optB88-vdW on rev-vdW-DF2 geometries predicts that an ordered monolayer of the carboxylic acid C12H22O2 (R-COOH → RCOO* + ½ H2, R = undec-10-enyl) on bare Al(111) surface (4.15 molecules per nm², 2 per cell) (remark: not checked against measurements; noisy by about 0.05 eV) has a work function of the uncoated surface of 4.21 eV. optB88-vdW on rev-vdW-DF2 geometries gives an ordered monolayer of the carboxylic acid C11H5F17O2 (R-COOH → RCOO* + ½ H2, R = 1H,1H,2H,2H-perfluorodecyl) on bare NiAl(110) (3.46 molecules per nm², 2 per cell) (remark: not checked against measurements; noisy by about 0.05 eV) a work function of the uncoated surface of 4.90 eV. optB88-vdW on rev-vdW-DF2 geometries predicts that an ordered monolayer of the phosphonic acid C4H11O3P (R-PO(OH)2 → RPO3H* + ½ H2, R = butyl) on bare RuAl(110) (3.19 molecules per nm², 2 per cell) (remark: not checked against measurements; r2SCAN+rVV10's magnetism here may be an artefact; noisy by about 0.05 eV) has a work function of the uncoated surface of 4.92 eV. optB88-vdW on rev-vdW-DF2 geometries predicts that an ordered monolayer of the thiol C18H38S (R-SH → RS* + ½ H2, R = octadecyl) on bare θ-TaN(0001), ending in Ta (5.38 molecules per nm², 2 per cell) (remark: not checked against measurements; noisy by about 0.05 eV) has a work function of the uncoated surface of 5.26 eV. optB88-vdW on rev-vdW-DF2 geometries gives an ordered monolayer of the thiol C11H24S (R-SH → RS* + ½ H2, R = undecyl) on bare Ta(110) (4.35 molecules per nm², 1 per cell) (remark: not checked against measurements; noisy by about 0.05 eV) a work function of the uncoated surface of 4.99 eV. optB88-vdW on rev-vdW-DF2 geometries gives an ordered monolayer of the carboxylic acid C11H5F17O2 (R-COOH → RCOO* + ½ H2, R = 1H,1H,2H,2H-perfluorodecyl) on bare Nb(110) surface (3.72 molecules per nm², 2 per cell) (remark: not checked against measurements; noisy by about 0.05 eV) a work function of the uncoated surface of 4.70 eV. optB88-vdW on rev-vdW-DF2 geometries gives an ordered monolayer of the thiol C12H10S (R-SH → RS* + ½ H2, R = biphenyl-4-yl) on bare Ni(111) surface (3.85 molecules per nm², 2 per cell) (remark: not checked against measurements; noisy by about 0.05 eV) a work function of the uncoated surface of 5.39 eV. r2SCAN+rVV10 on rev-vdW-DF2 geometries gives an ordered monolayer of the thiol C10H5F17S (R-SH → RS* + ½ H2, R = 1H,1H,2H,2H-perfluorodecyl) on bare Ti(0001) (2.69 molecules per nm², 1 per cell) (remark: not checked against measurements; r2SCAN+rVV10's magnetism here may be an artefact) a work function of the uncoated surface of 4.62 eV.